{"compound": "am-InGaZnO4", "system": "Ga atom (bonded to 5 O; 3.90 Å from the defect) at an O vacancy (charge 0; the missing O was bonded to 2 Ga and 1 Zn; nearest metals Ga at 1.4 Å, Ga at 1.5 Å, Zn at 2.8 Å, In at 2.9 Å and In at 3.4 Å)", "method": "r2SCAN", "remark": "such values missed their lab check; a learned potential made the glass; includes a lasting rearrangement of the glass", "⁷¹Ga quadrupole coupling C_Q (eQV_zz/h) [MHz]": -15.9, "quadrupolar asymmetry": 0.40}
{"compound": "HfZrO4", "space_group": "Pc", "system": "C on O's site next to N on O's site, an ordered alloy, in its lowest form at each charge", "method": "DD-r2SCAN", "remark": "not checked against measurements", "relaxation volume for q = +1, E_F at the VBM [Å3]": 5.5, "relaxation volume (charge state +1, electron reservoir at the CBM) [Å3]": 7.6, "sensitivity of the defect formation energy to biaxial tensile strain in the (001) plane, charge state +1, electron chemical potential at the VBM [meV/%]": -316, "strain coefficient of the formation energy for uniaxial stress along [100], tension positive, charge state q = +1, E_F = VBM [meV/%]": -139}
{"compound": "beta-Si3N4", "space_group": "P63/m", "system": "Ti on Si's site next to a vacancy of N, charge -3, spin 1, on the N site with 3 Si at a mean 1.74 Å, about Cs symmetry, nucleus: Ti with 3 N at 2.02 to 2.11 Å and 2 Si at 2.48 Å, part of the defect and with the most spin", "method": "DD-PBE0 on HSE06 geometries", "remark": "not checked against measurements; the ground state is unsure", "⁴⁷Ti QCC [MHz]": 42.2}
{"compound": "amorphous In-Ga-Zn oxide (In:Ga:Zn = 3:1:2)", "system": "Zn atom (bonded to 4 O; 3.76 Å from the defect) at an O vacancy holding one H (charge +1; as H on metal; the missing O was bonded to 3 In; nearest metals In at 2.0 Å, In at 2.3 Å, In at 2.5 Å, Zn at 3.6 Å and In at 3.7 Å)", "method": "r2SCAN", "remark": "such values missed their lab check; a learned potential made the glass", "electric quadrupole interaction constant C_Q(⁶⁷Zn) [MHz]": 26.1, "quadrupolar asymmetry": 0.17}
{"compound": "bare (0001)-oriented ruthenium surface", "system": "ordered monolayer of the thiol C10H5F17S (R-SH → RS* + ½ H2, R = 1H,1H,2H,2H-perfluorodecyl), grafting density 2.65 molecules/nm², 1 per simulation cell", "method": "optB88-vdW on rev-vdW-DF2 geometries", "remark": "not checked against measurements; noisy by about 0.05 eV", "φ (uncoated substrate) [eV]": 5.33}
{"compound": "gaseous CClBrI2", "system": "name: bromochlorodiiodomethane", "method": "binary-encounter-Bethe (BEB) theory on Hartree-Fock orbitals with an ωB97M-V threshold", "remark": "not checked against measurements", "electron-impact total ionization cross section (TICS) at 10 eV [Å²]": 0.147, "electron-impact total ionization cross section (TICS) at 12 eV [Å²]": 1.38, "electron-impact total ionization cross section (TICS) at 15 eV [Å²]": 4.42, "electron-impact total ionization cross section (TICS) at 20 eV [Å²]": 9.03, "electron-impact total ionization cross section (TICS) at 30 eV [Å²]": 14.6, "electron-impact total ionization cross section (TICS) at 50 eV [Å²]": 18.2}
{"compound": "gas-phase DEA reaction CrO2(OH) + e⁻ → CrO(OH) + O⁻", "method": "r2SCAN-D4//ωB97X-D3(BJ)", "remark": "not checked against measurements", "thermochemical reaction threshold ΔE(0 K) [eV]": 3.77}
{"compound": "isolated system of one neutral silicon atom and one neutral molybdenum atom", "system": "head-on approach along the lowest potential curve found, at the stated c.m. energy", "method": "scalar-relativistic Hartree-Fock", "remark": "not checked against measurements", "minimum interatomic separation R_min in a collision at 1 eV [angstrom]": 2.025, "minimum interatomic separation R_min in a collision at 3 eV [angstrom]": 1.837, "minimum interatomic separation R_min in a collision at 10 eV [angstrom]": 1.564, "minimum interatomic separation R_min in a collision at 30 eV [angstrom]": 1.303, "minimum interatomic separation R_min in a collision at 100 eV [angstrom]": 1.023, "minimum interatomic separation R_min in a collision at 300 eV [angstrom]": 0.765}